RPBE on rescaled r2SCAN geometries run on Pt2Al3 (P-3m1), suspended (0001)-oriented film, 1.04 nm in thickness,, [11-20] transport at 300 K, 10 atomic layers, two Al-terminated surfaces with an as-cut outer Al–Pt interlayer distance of 0.97 Å (remark: not checked against measurements) finished: Sharvin conductance per unit width = 6.10 G₀/nm, ballistic conductance per unit cross-sectional area = 0.449 ×10¹⁵ S/m², ballistic conductance per unit area normalised by its bulk value = 0.949, electrical conductivity normalized to the bulk value for the same constant relaxation time = 0.931
RPBE on rescaled r2SCAN geometries run on niobium monophosphide (I4_1md), suspended (112)-oriented film, 1.09 nm in thickness,, [11-1] transport at 300 K, asymmetrically terminated film of 10 atomic planes, Nb-terminated top side decorated with ordered Cl adatoms at an areal density of 3.4 nm⁻² (remark: not checked against measurements; functionals differ widely on its moments) finished: Sharvin conductance per unit width = 2.34 G₀/nm, ballistic conductance per unit cross-sectional area = 0.165 ×10¹⁵ S/m², ballistic conductance per unit area normalised by its bulk value = 4.47, electrical conductivity normalized to the bulk value for the same constant relaxation time = 2.47, majority-spin ballistic conductance fraction G_maj/(G_maj + G_min) = 58 %, fraction of the adsorbate-free film's ballistic conductance along the same lattice direction = 1.02
RPBE on rescaled r2SCAN geometries run on Ru2Al3 (I4/mmm), suspended (101)-oriented film, 0.66 nm in thickness,, 11 atomic layers, symmetric Al termination, as-cut d12 = 0.58 Å to the subsurface Al layer, T = 300 K, I ∥ [010] (remark: not checked against measurements) finished: width-normalized ballistic conductance at ΔEF = -0.2 eV = 5.55 G₀/nm, width-normalized ballistic conductance at ΔEF = -0.1 eV = 4.81 G₀/nm, width-normalized ballistic conductance at ΔEF = +0.1 eV = 4.27 G₀/nm, width-normalized ballistic conductance at ΔEF = +0.2 eV = 4.09 G₀/nm
PBEsol + non-self-consistent spin-orbit coupling on rescaled r2SCAN geometries run on tungsten silicide (I4/mmm), suspended (110)-oriented film, 1.14 nm in thickness,, 5 layers of atoms, upper face decorated with ordered hydrogen adatoms (5.6 nm⁻²), J ∥ [1-10], T = 300 K (remark: not checked against measurements) finished: width-normalized ballistic conductance at ΔEF = -0.2 eV = 7.29 G₀/nm, width-normalized ballistic conductance at ΔEF = -0.1 eV = 6.50 G₀/nm, width-normalized ballistic conductance at ΔEF = +0.1 eV = 6.35 G₀/nm, width-normalized ballistic conductance at ΔEF = +0.2 eV = 6.01 G₀/nm
r2SCAN meta-GGA run on osmium (P6_3/mmc), suspended (0001)-oriented film, 1.08 nm in thickness,, 5 layers of atoms, upper face decorated with ordered nitrogen adatoms (7.7 nm⁻²), J ∥ [1-100], T = 300 K (remark: not checked against measurements) finished: Sharvin conductance per unit width = 16.8 G₀/nm, ballistic conductance per unit cross-sectional area = 1.21 ×10¹⁵ S/m², ballistic conductance per unit area normalised by its bulk value = 1.07, electrical conductivity normalized to the bulk value for the same constant relaxation time = 0.733, fraction of the adsorbate-free film's ballistic conductance along the same lattice direction = 0.775
r2SCAN meta-GGA run on tantalum disilicide (P6_222), suspended (0001)-oriented film, 1.31 nm in thickness,, at 300 K, for charge transport in the [10-10] direction in a slab of 6 atomic planes (remark: not checked against measurements) finished: Sharvin conductance per unit width = 8.82 G₀/nm, ballistic conductance per unit cross-sectional area = 0.521 ×10¹⁵ S/m², ballistic conductance per unit area normalised by its bulk value = 1.47, electrical conductivity normalized to the bulk value for the same constant relaxation time = 1.06
PBEsol on rescaled r2SCAN geometries run on cobalt monosilicide (P2_13), suspended (100)-oriented film, 1.75 nm in thickness,, thickness: 32 atomic layers, both terminations: Co/Si, cut 0.87 Å above the next Co/Si layer, top-face adsorbate: H (ordered, 5.2 atoms/nm²), T: 300 K, current: in-plane <100> axis of higher conductance (remark: not checked against measurements; functionals differ widely on its moments) finished: width-normalized ballistic conductance at ΔEF = -0.2 eV = 5.96 G₀/nm, width-normalized ballistic conductance at ΔEF = -0.1 eV = 4.61 G₀/nm, width-normalized ballistic conductance at ΔEF = +0.1 eV = 4.44 G₀/nm, width-normalized ballistic conductance at ΔEF = +0.2 eV = 4.71 G₀/nm
RPBE on rescaled r2SCAN geometries run on Al3Ir (P6_3/mmc), suspended (10-10)-oriented film, 1.94 nm in thickness,, conduction along [1-210] at 300 K, 16 layers of atoms, each face ending in aluminum (remark: not checked against measurements; partly reconstructed from the ideal cut) finished: Sharvin conductance per unit width = 9.26 G₀/nm, ballistic conductance per unit cross-sectional area = 0.365 ×10¹⁵ S/m², ballistic conductance per unit area normalised by its bulk value = 1.41, electrical conductivity normalized to the bulk value for the same constant relaxation time = 1.39
r2SCAN meta-GGA run on diplatinum silicide (I4/mmm), suspended (112)-oriented film, 0.2 nm in thickness,, 1 atom thick, at 300 K, current in the [11-1] direction (remark: not checked against measurements) finished: width-normalized ballistic conductance at ΔEF = -0.2 eV = 2.38 G₀/nm, width-normalized ballistic conductance at ΔEF = -0.1 eV = 2.52 G₀/nm, width-normalized ballistic conductance at ΔEF = +0.1 eV = 2.86 G₀/nm, width-normalized ballistic conductance at ΔEF = +0.2 eV = 3.09 G₀/nm
RPBE on rescaled r2SCAN geometries run on molybdenum monophosphide (P-6m2), suspended (11-20)-oriented film, 1.13 nm in thickness,, 7 layers of atoms, upper face decorated with ordered chlorine adatoms (5.6 nm⁻²), J ∥ [0001], T = 300 K (remark: not checked against measurements; functionals differ widely on its moments; the adsorbed atoms are so close that they probably repel and overlap) finished: Sharvin conductance per unit width = 7.09 G₀/nm, ballistic conductance per unit cross-sectional area = 0.482 ×10¹⁵ S/m², ballistic conductance per unit area normalised by its bulk value = 0.655, electrical conductivity normalized to the bulk value for the same constant relaxation time = 0.329, majority-spin ballistic conductance fraction G_maj/(G_maj + G_min) = 48 %
r2SCAN meta-GGA run on tantalum monophosphide (I4_1md), suspended (001)-oriented film, 1.14 nm in thickness,, 8 atomic planes, different top and bottom terminations (top: Ta), ordered array of 9 O adatoms per nm² on the upper surface, at 300 K, current flow in the poorer-conducting in-plane ⟨100⟩ direction (remark: not checked against measurements) finished: width-normalized ballistic conductance at ΔEF = -0.2 eV = 5.38 G₀/nm, width-normalized ballistic conductance at ΔEF = -0.1 eV = 4.92 G₀/nm, width-normalized ballistic conductance at ΔEF = +0.1 eV = 3.55 G₀/nm, width-normalized ballistic conductance at ΔEF = +0.2 eV = 3.37 G₀/nm
PBEsol on rescaled r2SCAN geometries run on hafnium mononitride (Fm-3m), suspended (111)-oriented film, 1.17 nm in thickness,, conduction along [10-1] at 300 K, 9 layers of atoms, each face ending in hafnium (remark: not checked against measurements; functionals differ widely on its moments; another spin state competes) finished: Sharvin conductance per unit width = 14.2 G₀/nm, ballistic conductance per unit cross-sectional area = 0.942 ×10¹⁵ S/m², ballistic conductance per unit area normalised by its bulk value = 0.805, electrical conductivity normalized to the bulk value for the same constant relaxation time = 0.272
PBEsol + non-self-consistent spin-orbit coupling on rescaled r2SCAN geometries run on tantalum mononitride (Fm-3m), suspended (100)-oriented film, 2.2 nm in thickness,, at 300 K, for charge transport in the [001] direction in a slab of 10 atomic planes (remark: not checked against measurements) finished: width-normalized ballistic conductance at ΔEF = -0.2 eV = 27.2 G₀/nm, width-normalized ballistic conductance at ΔEF = -0.1 eV = 27.5 G₀/nm, width-normalized ballistic conductance at ΔEF = +0.1 eV = 26.1 G₀/nm, width-normalized ballistic conductance at ΔEF = +0.2 eV = 26.0 G₀/nm
PBEsol on rescaled r2SCAN geometries run on CuAl2 (I4/mcm), free-standing 0.99 nm thick (110) film, 9 atomic layers, both faces Al-terminated and cut 1.35 Å above the next Al layer, with 4.9 Cl atoms/nm² adsorbed in an ordered layer on the top face, 300 K, current along [001] (remark: not checked against measurements) finished: width-normalized ballistic conductance at ΔEF = -0.2 eV = 7.25 G₀/nm, width-normalized ballistic conductance at ΔEF = -0.1 eV = 7.55 G₀/nm, width-normalized ballistic conductance at ΔEF = +0.1 eV = 6.07 G₀/nm, width-normalized ballistic conductance at ΔEF = +0.2 eV = 5.73 G₀/nm
RPBE on rescaled r2SCAN geometries run on Cu2Al3 (P-3m1), suspended (10-10)-oriented film, 1.14 nm in thickness,, conduction along [1-210] at 300 K, 10 layers of atoms, each face ending in aluminum (remark: not checked against measurements) finished: width-normalized ballistic conductance at ΔEF = -0.2 eV = 10.1 G₀/nm, width-normalized ballistic conductance at ΔEF = -0.1 eV = 9.79 G₀/nm, width-normalized ballistic conductance at ΔEF = +0.1 eV = 9.20 G₀/nm, width-normalized ballistic conductance at ΔEF = +0.2 eV = 10.4 G₀/nm
RPBE on rescaled r2SCAN geometries run on Al3Hf (I4/mmm), suspended (112)-oriented film, 2.35 nm in thickness,, D0_22, 10 atomic layers thick, T = 300 K, transport along [1-10] (remark: not checked against measurements) finished: Sharvin conductance per unit width = 8.88 G₀/nm, ballistic conductance per unit cross-sectional area = 0.289 ×10¹⁵ S/m², ballistic conductance per unit area normalised by its bulk value = 0.637, electrical conductivity normalized to the bulk value for the same constant relaxation time = 0.342
PBEsol on rescaled r2SCAN geometries run on Pd2Al3 (P-3m1), free-standing 1.03 nm thick (0001) film, 10 atomic layers, both faces Al-terminated and cut 1.02 Å above the next Pd layer, 300 K, current along [11-20] (remark: not checked against measurements) finished: Sharvin conductance per unit width = 6.98 G₀/nm, ballistic conductance per unit cross-sectional area = 0.525 ×10¹⁵ S/m², ballistic conductance per unit area normalised by its bulk value = 0.941, electrical conductivity normalized to the bulk value for the same constant relaxation time = 0.985
PBEsol on rescaled r2SCAN geometries run on elemental silver (Fm-3m), suspended (111)-oriented film, 1.19 nm in thickness,, 5 layers of atoms, upper face decorated with ordered hydrogen adatoms (6.9 nm⁻²), J ∥ [10-1], T = 300 K (remark: not checked against measurements) finished: width-normalized ballistic conductance at ΔEF = -0.2 eV = 9.49 G₀/nm, width-normalized ballistic conductance at ΔEF = -0.1 eV = 8.65 G₀/nm, width-normalized ballistic conductance at ΔEF = +0.1 eV = 8.42 G₀/nm, width-normalized ballistic conductance at ΔEF = +0.2 eV = 9.09 G₀/nm
RPBE on rescaled r2SCAN geometries run on ditantalum silicide (I4/mcm), suspended (100)-oriented film, 0.72 nm in thickness,, conduction along [001] at 300 K, 7 layers of atoms, each face ending in silicon (remark: not checked against measurements) finished: width-normalized ballistic conductance at ΔEF = -0.2 eV = 6.87 G₀/nm, width-normalized ballistic conductance at ΔEF = -0.1 eV = 8.14 G₀/nm, width-normalized ballistic conductance at ΔEF = +0.1 eV = 6.17 G₀/nm, width-normalized ballistic conductance at ΔEF = +0.2 eV = 5.12 G₀/nm
PBEsol on rescaled r2SCAN geometries run on tantalum monoarsenide (I4_1md), suspended (001)-oriented film, 0.59 nm in thickness,, 4 atomic planes, different top and bottom terminations (top: Ta), ordered array of 8.4 N adatoms per nm² on the upper surface, at 300 K, current flow in the poorer-conducting in-plane ⟨100⟩ direction (remark: not checked against measurements) finished: Sharvin conductance per unit width = 4.83 G₀/nm, ballistic conductance per unit cross-sectional area = 0.643 ×10¹⁵ S/m², ballistic conductance per unit area normalised by its bulk value = 15.9, electrical conductivity normalized to the bulk value for the same constant relaxation time = 8.40, fraction of the adsorbate-free film's ballistic conductance along the same lattice direction = 1.01
PBEsol on rescaled r2SCAN geometries run on OsAl (Pm-3m), suspended (110)-oriented film, 2.33 nm in thickness,, at 300 K, for charge transport in the [1-10] direction in a slab of 11 atomic planes (remark: not checked against measurements) finished: Sharvin conductance per unit width = 28.3 G₀/nm, ballistic conductance per unit cross-sectional area = 0.940 ×10¹⁵ S/m², ballistic conductance per unit area normalised by its bulk value = 0.686, electrical conductivity normalized to the bulk value for the same constant relaxation time = 0.505
PBEsol on rescaled r2SCAN geometries run on wolfram (Im-3m), suspended (110)-oriented film, 1.12 nm in thickness,, 5 layers of atoms, upper face decorated with ordered hydrogen adatoms (7 nm⁻²), J ∥ [1-1-1], T = 300 K (remark: not checked against measurements) finished: Sharvin conductance per unit width = 15.8 G₀/nm, ballistic conductance per unit cross-sectional area = 1.10 ×10¹⁵ S/m², ballistic conductance per unit area normalised by its bulk value = 1.15, electrical conductivity normalized to the bulk value for the same constant relaxation time = 0.772, fraction of the adsorbate-free film's ballistic conductance along the same lattice direction = 0.895
PBEsol + non-self-consistent spin-orbit coupling on rescaled r2SCAN geometries run on Os2Al3 (I4/mmm), suspended (110)-oriented film, 0.88 nm in thickness,, at 300 K, for charge transport in the [1-10] direction in a slab of 4 atomic planes (remark: not checked against measurements) finished: width-normalized ballistic conductance at ΔEF = -0.2 eV = 6.31 G₀/nm, width-normalized ballistic conductance at ΔEF = -0.1 eV = 6.91 G₀/nm, width-normalized ballistic conductance at ΔEF = +0.1 eV = 4.82 G₀/nm, width-normalized ballistic conductance at ΔEF = +0.2 eV = 4.25 G₀/nm
r2SCAN meta-GGA run on osmium monosilicide (Pm-3m), suspended (111)-oriented film, 2.97 nm in thickness,, conduction along [10-1] at 300 K, 35 layers of atoms, each face ending in silicon (remark: not checked against measurements) finished: Sharvin conductance per unit width = 14.5 G₀/nm, ballistic conductance per unit cross-sectional area = 0.377 ×10¹⁵ S/m², ballistic conductance per unit area normalised by its bulk value = 0.826, electrical conductivity normalized to the bulk value for the same constant relaxation time = 0.570
PBEsol on rescaled r2SCAN geometries run on platinum monosilicide (Pnma), suspended (001)-oriented film, 1.79 nm in thickness,, [100] transport at 300 K, 24 atomic layers, two Si-terminated surfaces with an as-cut outer Si–Pt interlayer distance of 0.66 Å (remark: not checked against measurements) finished: width-normalized ballistic conductance at ΔEF = -0.2 eV = 8.48 G₀/nm, width-normalized ballistic conductance at ΔEF = -0.1 eV = 8.23 G₀/nm, width-normalized ballistic conductance at ΔEF = +0.1 eV = 7.95 G₀/nm, width-normalized ballistic conductance at ΔEF = +0.2 eV = 8.42 G₀/nm
RPBE on rescaled r2SCAN geometries run on tungsten monocarbide (P-6m2), suspended (0001)-oriented film, 1.28 nm in thickness,, 9 atomic layers, W-terminated on both sides, ordered N adlayer of 6.8 atoms/nm² on the top surface, T = 300 K, transport along [11-20] (remark: not checked against measurements) finished: Sharvin conductance per unit width = 7.72 G₀/nm, ballistic conductance per unit cross-sectional area = 0.465 ×10¹⁵ S/m², ballistic conductance per unit area normalised by its bulk value = 1.69, electrical conductivity normalized to the bulk value for the same constant relaxation time = 1.41, fraction of the adsorbate-free film's ballistic conductance along the same lattice direction = 1.16
RPBE on rescaled PBEsol geometries run on platinum (Fm-3m), suspended (111)-oriented film, 0.68 nm in thickness,, 3 layers of atoms, upper face decorated with ordered nitrogen adatoms (7.5 nm⁻²), J ∥ [10-1], T = 300 K (remark: not checked against measurements) finished: Sharvin conductance per unit width = 7.97 G₀/nm, ballistic conductance per unit cross-sectional area = 0.893 ×10¹⁵ S/m², ballistic conductance per unit area normalised by its bulk value = 0.444, electrical conductivity normalized to the bulk value for the same constant relaxation time = 0.276, fraction of the adsorbate-free film's ballistic conductance along the same lattice direction = 0.494
RPBE on rescaled r2SCAN geometries run on titanium monoaluminide (P4/mmm), suspended (111)-oriented film, 1.16 nm in thickness,, slab of 5 atomic layers, T = 300 K, current in the [11-2] direction, Miller indices based on the 4-atom cell (remark: not checked against measurements) finished: Sharvin conductance per unit width = 6.81 G₀/nm, ballistic conductance per unit cross-sectional area = 0.452 ×10¹⁵ S/m², ballistic conductance per unit area normalised by its bulk value = 0.566, electrical conductivity normalized to the bulk value for the same constant relaxation time = 0.411, majority-spin ballistic conductance fraction G_maj/(G_maj + G_min) = 57 %
PBEsol on rescaled r2SCAN geometries run on PtAl (P2_13), suspended (100)-oriented film, 0.73 nm in thickness,, thickness: 6 atomic layers, both terminations: Al/Pt, cut 0.92 Å above the next Al/Pt layer, top-face adsorbate: H (ordered, 4.2 atoms/nm²), T: 300 K, current: in-plane <100> axis of higher conductance (remark: not checked against measurements) finished: width-normalized ballistic conductance at ΔEF = -0.2 eV = 5.15 G₀/nm, width-normalized ballistic conductance at ΔEF = -0.1 eV = 4.29 G₀/nm, width-normalized ballistic conductance at ΔEF = +0.1 eV = 3.63 G₀/nm, width-normalized ballistic conductance at ΔEF = +0.2 eV = 3.41 G₀/nm
PBEsol on rescaled r2SCAN geometries run on ruthenium metal (P6_3/mmc), suspended (11-20)-oriented film, 0.68 nm in thickness,, 5 layers of atoms, upper face decorated with ordered oxygen adatoms (5 nm⁻²), J ∥ [1-100], T = 300 K (remark: not checked against measurements; functionals differ widely on its moments) finished: width-normalized ballistic conductance at ΔEF = -0.2 eV = 5.02 G₀/nm, width-normalized ballistic conductance at ΔEF = -0.1 eV = 5.05 G₀/nm, width-normalized ballistic conductance at ΔEF = +0.1 eV = 5.18 G₀/nm, width-normalized ballistic conductance at ΔEF = +0.2 eV = 5.25 G₀/nm
GGA-PBEsol run on Ni (Fm-3m), free-standing 1.73 nm thick (100) film, 10 atomic layers, 300 K, current along [011] (remark: not checked against measurements; a lower magnetic state may have been missed) finished: Sharvin conductance per unit width = 36.2 G₀/nm, ballistic conductance per unit cross-sectional area = 1.62 ×10¹⁵ S/m², ballistic conductance per unit area normalised by its bulk value = 0.851, electrical conductivity normalized to the bulk value for the same constant relaxation time = 0.806, majority-spin ballistic conductance fraction G_maj/(G_maj + G_min) = 32 %
RPBE on rescaled r2SCAN geometries run on PdSi (Pnma), free-standing 1.68 nm thick (100) film, 24 atomic layers, both faces Si-terminated and cut 0.97 Å above the next Pd layer, 300 K, current along [001] (remark: not checked against measurements) finished: Sharvin conductance per unit width = 6.94 G₀/nm, ballistic conductance per unit cross-sectional area = 0.317 ×10¹⁵ S/m², ballistic conductance per unit area normalised by its bulk value = 0.717, electrical conductivity normalized to the bulk value for the same constant relaxation time = 0.425